With ωB97M-V/SMD//B3LYP-D4, we obtain for the aqueous cleavage of the Ti-N bond of Ti(OH)3-NHTi(OH)3 (a cluster model of the oxidised surface of a nitride of Ti) by acetic acid (explicit solvation by 3 further H2O, 1 mol dm⁻³ etchant, mechanism in which the metal first coordinates the new ligand) (remark: this method missed its lab check; no saddle was found, so a constrained structure stands in for it; includes the metal's uptake of water; the metal may hold too few waters; forms with a further bridge, which can be much lower, were left out) a ΔG of TS2 vs. separated reactants (Ti–N cleavage, 25 °C) of -28.7 kJ mol⁻¹. Calculations on Hf–O bond rupture upon HF2⁻ attack on the Hf-silicate model compound HfF3-OSi(OH)3 in aqueous media (explicit solvation by 3 further H2O, 1 mol dm⁻³ etchant, mechanism in which the metal first coordinates the new ligand) with PBE0-D3(BJ)/SMD//B3LYP-D4 (remark: this method missed its lab check; includes the metal's uptake of water; the metal may hold too few waters; forms with a further bridge, which can be much lower, were left out) yield a Gibbs energy change from the separated reactants to transition state 2 (formation of the Hf–F bond accompanied by hydrogen transfer) at 25 °C of -57.8 kJ mol⁻¹, a Gibbs energy of the 2nd intermediate with respect to the infinitely separated reactants at 25 °C (bond retained, new group other than water coordinated to the metal) of -111.9 kJ mol⁻¹ and a G(INT3) − G(separated reactants) at 25 °C with the bond intact and a new non-water group bound to the metal of -118.4 kJ mol⁻¹. With PBE0-D3(BJ)/SMD//B3LYP-D4, we obtain for the breaking of the Si–O bond of Si(CH3)2–O by the HF2⁻ ion in aqueous solution, in the Si(CH3)2O(SiH2O) ring representing a low-k organosilicate (microsolvated by 3 extra waters, 1 mol/L etchant, associative route) (remark: this method missed its lab check; no saddle was found, so a constrained structure stands in for it) a ΔG of TS2 vs. separated reactants (Si–O cleavage, 25 °C) of 20.1 kJ mol⁻¹. Calculations on the aqueous-phase hydrolysis of the Si-O linkage by water in the Si(OSiH3)(OH)2-OH cluster representing SiO2 (3 additional explicit water molecules, pure water, associative mechanism) with DLPNO-CCSD(T)/CBS//B3LYP-D4 plus ωB97M-V/SMD solvation (remark: this method missed its lab check; in ωB97M-V/SMD it lies below a neighboring minimum, so is no barrier from that side) yield a Gibbs free energy of TS2 (2 H transfers) relative to the separated reactants at 25 °C of 93.9 kJ mol⁻¹ and a ΔG(separated reactants → TS3) at 25 °C with 2 H transfers in TS3 of 94.7 kJ mol⁻¹. Calculations on the aqueous cleavage of the Hf-O bond of HfF3-OSi(OH)3 (a cluster model of a silicate of Hf) by HCl (3 further explicit waters, etchant at 1 mol/L, its parts already together, a path on which the metal first binds the new group) with r2SCAN-D4/SMD//B3LYP-D4 (remark: this method missed its lab check; in ωB97M-V/SMD it lies below a neighboring minimum, so is no barrier from that side; includes the metal's uptake of water; the metal may hold too few waters; forms with a further bridge, which can be much lower, were left out) yield a ΔG(separated reactants → TS2) at 25 °C (H transfer) of -70.0 kJ mol⁻¹. Calculations on the aqueous cleavage of the Ge-Si bond of Ge(OH)2-Si on an edge of a ten-atom cage cut from silicon and capped with H, as on a (100) face, with Si elsewhere (a cluster model of SiGe) by F⁻ (microsolvated by 3 extra waters, 1 mol/L etchant, associative route) with LC-ωPBE-D3(BJ)/SMD//B3LYP-D4 (remark: this method missed its lab check; no saddle was found, so a constrained structure stands in for it) yield a ΔG of TS2 vs. separated reactants (Ge–Si cleavage, 25 °C) of 122.1 kJ mol⁻¹. With ωB97M-V/C-PCM//B3LYP-D4, we obtain for Ti-O bond cleavage in Ti(OH)3-OTi(OH)3 by (COOH)2(aq), with Ti(OH)3-OTi(OH)3 as a model cluster for TiO2 (explicit solvation by 3 further H2O, 1 mol dm⁻³ etchant, mechanism in which the metal first coordinates the new ligand) (remark: this method missed its lab check; no saddle was found, so a constrained structure stands in for it; includes the metal's uptake of water; the metal may hold too few waters; forms with a further bridge, which can be much lower, were left out) a relative free energy of TS2 at 25 °C (Ti-O bond formation, separated reactants taken as zero) of -0.8 kJ mol⁻¹. With PBE0-D3(BJ)/SMD//B3LYP-D4, we obtain for Ge–H cleavage of GeH2(GeH3)-H by NH2O⁻ (germanium cluster model, aqueous) (microsolvated by 3 extra waters, 1 mol/L etchant, associative route) (remark: this method missed its lab check; no saddle was found, so a constrained structure stands in for it) a ΔG of TS2 vs. separated reactants (Ge–H cleavage, 25 °C) of 123.2 kJ mol⁻¹. With ωB97M-V/C-PCM//B3LYP-D4, we obtain for the aqueous hydrolysis of the Si-N bond of Si(OSiH3)(NH2)2-NHSiH3 (SiON cluster model) assisted by NH3 (microsolvated by 3 extra waters, 1 mol/L etchant, associative route) (remark: this method missed its lab check; in ωB97M-V/SMD it lies below a neighboring minimum, so is no barrier from that side) a ΔG(separated reactants → TS2) at 25 °C (H transfer) of 52.5 kJ mol⁻¹, a Gibbs energy ΔG of transition state 3 (hydrogen transfer step) with respect to infinitely separated reactants at 25 °C of 53.6 kJ mol⁻¹ and a free energy ΔG at 25 °C of transition state 5 (transfer of hydrogen) relative to the free reactants of 51.2 kJ mol⁻¹. With ωB97M-V/SMD//B3LYP-D4, we obtain for Si(OH)2F-OH + HF + HCl in water, Si-O bond cleavage (microsolvated by 3 additional H2O, c(preassociated etchant) = 1 mol/L, associative path) (remark: this method missed its lab check; in ωB97M-V/SMD it lies below a neighboring minimum, so is no barrier from that side) a ΔG(separated reactants → TS2) at 25 °C (H transfer) of 20.8 kJ mol⁻¹. Calculations on the wet chemical oxidation of the Ge-Si bond in SiGe (cluster model Ge(SiH3)(OH)2-SiH3) by aqueous H2O2 (1 further explicit water, etchant at 1 mol/L, multistep oxidation) with DLPNO-CCSD(T)/CBS//B3LYP-D4 plus ωB97M-V/SMD solvation (remark: this method missed its lab check; no saddle was found, so a constrained structure stands in for it; in ωB97M-V/SMD it lies below a neighboring minimum, so is no barrier from that side) yield a ΔG of TS2 vs. separated reactants (Ge–Si cleavage, 25 °C) of 97.1 kJ mol⁻¹. With DLPNO-CCSD(T)/CBS//B3LYP-D4 plus ωB97M-V/SMD solvation, we obtain for SiH3-SiH3 + F⁻ in water, Si-Si bond cleavage (cluster model of silicon) (no additional explicit waters, 1 M etchant, associative pathway) (remark: this method missed its lab check; no saddle was found, so a constrained structure stands in for it; in ωB97M-V/SMD it lies below a neighboring minimum, so is no barrier from that side; with so few waters the separated reactants lie too high, so the etchant seems too reactive) a G_rel of the second TS (Si–Si bond rupture, 25 °C, zero at the isolated reactants) of 6.2 kJ mol⁻¹. With r2SCAN-D4/SMD//B3LYP-D4, we obtain for the aqueous oxidation of the Si-Ge bond of Si(OH)3-Ge(GeH3)3 (a cluster model of SiGe) by peracetic acid (3 further explicit waters, etchant at 1 mol/L, multistep oxidation) (remark: this method missed its lab check; in ωB97M-V/SMD it lies below a neighboring minimum, so is no barrier from that side) a ΔG(separated reactants → TS2) at 25 °C (H transfer) of 39.4 kJ mol⁻¹.